wurtzite AlN [P63mc], interstitial N next to interstitial N, charge -2, Cs symmetry by RPBE at r2SCAN's lattice → bond length N-N (the shortest at the defect) 1.529 Å, bond length N-N (the 2nd shortest at the defect) 1.547 Å